DFT results

We ran r2SCAN on AgTa$_{2}$ [P4/nmm, tetragonal] (on the lattice of Ta2Pd) (remark: without LO-TO splitting) and found that its ω$_{max}$(Γ) is 192 cm-1. We ran PBEsol on Sr₆Sb₂AsBr₃ [C2/m, monoclinic] (remark: doubtful) and found that its mean electronic dielectric constant ε$_{∞}$ is 6.551 and its direction-averaged n(0) is 2.559. When LaLuNb2O8 [Cm] (+2% biaxial strain in the (001) plane) is calculated with PBEsol (remark: without LO-TO splitting), the ω$_{max}$(Γ) is 849 cm-1. We ran r2SCAN+D3(BJ) on Cd$_{2}$MgTe$_{3}$ [Cmc2$_{1}$, orthorhombic] (-2.25% uniaxial strain along [001]) and found that its calculated smallest direct gap is 1.921 eV. We ran r2SCAN+SOC on PbAuAs [P3m1, trigonal] (on the lattice of AuSbAs) and found that its calculated electronic band gap is 0.0 eV. When Zn$_{2}$RuY [I4/mmm, tetragonal] is calculated with PBEsol, the density of states within about 0.2 eV of the Fermi energy is 0.356 states/eV per atom, the mean Fermi velocity ⟨v$_{F}$⟩ is 6.238 10⁵ m/s, the isotropic shear modulus μ (Hill approximation) is 34.51 GPa, the Hill Young's modulus E$_{H}$ is 94.51 GPa, the elastic stiffness constant C$_{11}$ is 155.4 GPa and the elastic stiffness constant C$_{12}$ is 116.8 GPa. When BaSrPb4Te6 [C2/m] (-3.6% uniaxial strain along [010]) is calculated with PBEsol, the cell volume per atom is 35 Å^3/atom. We ran rVV10 on SnF$_{2}$ [C2/m, monoclinic] (remark: without LO-TO splitting) and found that its ω$_{max}$(Γ) is 365 cm-1. When Rh$_{3}$Cu [I4/mmm, tetragonal] is calculated with HISS, the lowest ω$_{opt}$(Γ) (< 0 if imaginary) is 174.3 cm-1. When Al$_{3}$GaN$_{4}$ [P$\bar{4}$3m, cubic] (at 20 GPa) is calculated with r2SCAN, the cell volume per atom is 10 Å^3/atom. When WRu2Ni [I4/mmm] is calculated with HSE06, the calculated electronic band gap is 0.0 eV. When Ga$_{2}$Ag$_{3}$Sr [P6/mmm, hexagonal] is calculated with r2SCAN, the density of states within about 0.4 eV of the Fermi energy is 0.412 states/eV per atom.